compound & space group & case & functional & remark & result \\
\hline
Zr$_{4}$HfSiN$_{2}$ & P$\bar{6}$m2, #187 & +1.2% isotropic strain within the (0001) plane & PBEsol & - & density of states within about 0.2 eV of the Fermi level 0.598 states/eV per atom; energy relative to the unstrained cell 4.241 meV/atom; mean in-plane stress, positive in tension 3.430 GPa \\
Fe$_{5}$Si$_{7}$ & I4mm, #107 & -3% isotropic strain within the (001) plane & r2SCAN & - & magnetic moment 0.44 μB/atom \\
Ru3Ir4 & I4/mmm & - & OFR2 & - & density of states within about 0.2 eV of the Fermi level 0.938 states/eV per atom \\
CaCu$_{2}$O$_{3}$ & Pmmn, #59 & +3% strain along [100], no Poisson relaxation & SG4 & - & theoretical band gap 0.00 eV \\
BaPdSb$_{2}$ & Cmcm, #63 & - & HISS & - & volume 27.9 Å³/atom \\
Pb$_{3}$Te$_{2}$Br$_{2}$ & C2/m, #12 & +0.75% isotropic strain within the (001) plane & HSE06 & - & onset of strong absorption (10 per μm) 2.191 eV; reflectance at 589 nm 37.24 %; refractive index at 589 nm 4.111; extinction coefficient at 589 nm 0.278; refractive index at 193 nm 0.859; extinction coefficient at 193 nm 1.315 \\
CH$_{3}$Cl & Cmc2$_{1}$, #36 & - & LDA & - & volume 9.9 Å³/atom \\
Zr$_{3}$GaN & Cmcm, #63 & uniaxial strain ε = +1% along [001] & PET-OMAD-S (machine-learned potential) & - & volume 16.8 Å³/atom \\
VSiC$_{2}$ & R3m, #160 & - & HSE06 & doubtful: it includes the strain energy of another functional's geometry & formation energy 0.03 eV/atom \\
alpha-niobium(IV) oxide & - & - & PBEsol+DMFT & - & largest lasting moment of a d shell in the paramagnet 0.042 μB; largest instantaneous moment of a d shell 1.397 μB \\
Pb₆SSeTe₄ & Cm & - & mTASK & - & theoretical band gap 1.60 eV \\
TiAg8 & I4/mmm & - & SevenNet-0 (machine-learned potential) & - & volume 17.8 Å³/atom \\
Ba$_{4}$BiI$_{5}$ & Immm, #71 & - & evGW@r²SCAN & doubtful: the differences between the cells may be largely numerical noise or rounding & theoretical smallest direct gap 2.781 eV \\
Ni6Cu2SnPb11 & Pm & - & SOGGA11 & doubtful: it includes the strain energy of another functional's geometry & formation energy -0.02 eV/atom \\
C$_{4}$H$_{5}$BrN$_{2}$O & P$\bar{1}$, #2 & P = 1 GPa & rVV10 & - & hole mass (harmonic mean over directions) 2.777 m_e \\
PbMg$_{2}$S$_{3}$ & P3m1, #156 & - & HSE06 & - & theoretical band gap 2.18 eV \\